Computed values

| formula | case | method | remark | result |
|---|---|---|---|---|
| dried amorphous SiO2 surface with strained, exposed Si and a free OH density of 1.4 nm⁻² | C atom (bonded to 3 H and C; 0.4 Å above the adsorbate-free surface's top heavy atom) of intact adsorbed SiMe3(NEt2), surface coverage 0.69 nm⁻² | PBEsol ΔSCF on r²SCAN+rVV10 geometries | its lab check passed, but had no case like this; one small patch, and a learned potential made the glass; the surface is metastable, as it has a lower form | C 1s BE (vs. E_vac of the adsorbate-free surface, one-point calibration to experiment) 290.44 eV |
| bare, unpassivated (110) RuAl | C atom (bonded to 2 H, N and C) of intact adsorbed HNEtMe, surface coverage 1.00 nm⁻² | r²SCAN ΔSCF on r²SCAN+rVV10 geometries | its lab check passed, but had no case like this | binding energy Eb of the carbon 1s level with respect to the Fermi energy after calibration to one experimental line 286.19 eV |
| bare C54-TiSi2(001) | C atom (in CO; bonded to O, and to 2 Si and Ti of the surface) of reacted CoCp(CO)2 (split into C5H5Co (on Si and Ti), CO (on Ti) and CO (on Si and Ti)), coverage 0.64 per nm² | RPBE ΔSCF on r²SCAN+rVV10 geometries | its lab check passed, but had no case like this; the thin slab distorts; the surface is metastable, as it has a lower form; other products may be lower | binding energy Eb of the carbon 1s level with respect to the Fermi energy after calibration to one experimental line 283.84 eV |
| clean Rh(111) surface | C atom (in C5H5Mg; bonded to H, 2 C and Mg; one of 5 alike) of reacted MgCp2 (split into C5H5Mg (on Rh) and C5H5 (on Rh)), surface coverage 1.01 nm⁻² | PBEsol ΔSCF on r²SCAN+rVV10 geometries | its lab check passed, but had no case like this; other products may be lower; a charge-transfer final state, so the main line may lie higher | binding energy Eb of the carbon 1s level with respect to the Fermi energy after calibration to one experimental line 284.17 eV |
| fluorine-passivated Si(100)-2×1 surface with a single F on every dimer atom | C atom (in C5H13AlO; bonded to H, O and 2 C) of reacted AlMe2(OiPr) (turned into C5H13AlFO (with F from the slab, on Si)), surface coverage 0.85 nm⁻² | PBEsol ΔSCF on r²SCAN+rVV10 geometries | its lab check passed, but had no case like this; other products may be lower; less sure, as electrons probably drifted into a level that the hole pulls down | C 1s BE (vs. E_vac of the adsorbate-free surface, one-point calibration to experiment) 292.75 eV |
| clean Al(111) surface | C atom (bonded to O, and to Al of the surface) of intact adsorbed CO, surface coverage 0.91 nm⁻² | r²SCAN ΔSCF on r²SCAN+rVV10 geometries | its lab check passed, but had no case like this | binding energy Eb of the carbon 1s level with respect to the Fermi energy after calibration to one experimental line 285.83 eV |
| SiO2 on the {0001} faces of 4H-SiC (structural model 3) | mean line of the regular C atoms inside the 4H-SiC in a stack | PBEsol ΔSCF on HSE06 geometries | one small model of the interface | C 1s binding energy relative to the 4H-SiC valence band maximum, calibrated to one measured line 282.28 eV |
| Mo(110), with half a layer of O in threefold hollows (2×1) | C atom (in CH3O; bonded to 3 H and O) of the adsorbed product of the step MeOH → OMe* + H* (MeOH dissociates at a bond to H), coverage 0.89 per nm² | r²SCAN ΔSCF on r²SCAN+rVV10 geometries | the product may have lower forms | binding energy Eb of the carbon 1s level with respect to the Fermi energy after calibration to one experimental line 285.97 eV |
| Al2O3 (amorphous, 7.2 surface OH per nm²) | C atom (in C12H33HfN4; bonded to 3 H and C; 1.1 Å above the adsorbate-free surface's top heavy atom) of reacted Hf(NEtMe)4 (turned into C12H33HfN4 (with H from the slab, on O)), surface coverage 0.45 nm⁻² | PBEsol ΔSCF on r²SCAN+rVV10 geometries | its lab check passed, but had no case like this; one small patch, and a learned potential made the glass; the surface is metastable, as it has a lower form; other products may be lower | C 1s BE (vs. E_vac of the adsorbate-free surface, one-point calibration to experiment) 290.35 eV |
| bare Ru(0001) | C atom (in CH3; bonded to 3 H, and to 3 Ru of the surface) of reacted SiMe3(OEt) (split into C4H11OSi (on Ru) and CH3 (on Ru)), coverage 0.99 per nm² | r²SCAN ΔSCF on r²SCAN+rVV10 geometries | its lab check passed, but had no case like this; other products may be lower | binding energy Eb of the carbon 1s level with respect to the Fermi energy after calibration to one experimental line 284.07 eV |
| Si-terminated bare CoSi2(111) surface (outermost trilayer Si-Co-Si) | C atom (bonded to H and 2 C, and to Si of the surface) of intact adsorbed acetylacetone (enol), surface coverage 0.91 nm⁻² | r²SCAN ΔSCF on r²SCAN+rVV10 geometries | its lab check passed, but had no case like this | binding energy Eb of the carbon 1s level with respect to the Fermi energy after calibration to one experimental line 284.45 eV |
| bare Ge(100), with buckled dimers (p(2×2)) | C atom (bonded to 3 H and N; one of 2 alike) of intact adsorbed SiMe3(NMe2), coverage 0.78 per nm² | HSE06 ΔSCF on r²SCAN+rVV10 geometries | its lab check passed, but had no case like this | C 1s BE (vs. E_vac of the adsorbate-free surface, one-point calibration to experiment) 290.67 eV |
| (0001) face of beta-Si3N4 bearing 6.0 NH2 and 6.0 NH species per square nanometre | C atom (in C9H17N2Zr; bonded to 3 H and N; one of 4 alike) of the adsorbed product of the step N-H* + ZrCp(NMe2)3 → N-Zr(C5H5)(NMe2)2* + HNMe2, surface coverage 0.67 nm⁻² | HSE06 ΔSCF on r²SCAN+rVV10 geometries | its lab check passed, but had no case like this; the product may have lower forms | C 1s BE (vs. E_vac of the adsorbate-free surface, one-point calibration to experiment) 289.77 eV |
| hydroxylated (-111) surface of monoclinic HfO2 with 2.3 terminal and 2.3 bridging OH groups per nm² | C atom (bonded to H, C and N; one of 2 alike) of intact adsorbed 1,3-dimethylimidazol-2-ylidene, surface coverage 0.76 nm⁻² | HSE06 ΔSCF on r²SCAN+rVV10 geometries | its lab check passed, but had no case like this | C 1s BE (vs. E_vac of the adsorbate-free surface, one-point calibration to experiment) 291.37 eV |
| gaseous methoxytrimethylsilane (SiMe3(OMe)) | C atom (bonded to 3 H and O), in the isolated-molecule limit | HSE06 ΔSCF on r²SCAN+rVV10 geometries | - | vacuum-referenced C 1s core-level binding energy calibrated against one experimental peak 292.14 eV; XPS chemical shift of C 1s vs. C bonded to 4 H in CH4(g) 1.30 eV |
| Ir(111) with a quarter monolayer of O adsorbed at fcc hollows in a (2×2) pattern | C atom (in CH3AlCl; bonded to 3 H and Al, and to Ir of the surface) of reacted AlMe2Cl (split into CH3AlCl (on Ir and O) and CH3 (on O)), surface coverage 0.98 nm⁻² | RPBE ΔSCF on r²SCAN+rVV10 geometries | its lab check passed, but had no case like this; other products may be lower | binding energy Eb of the carbon 1s level with respect to the Fermi energy after calibration to one experimental line 283.64 eV |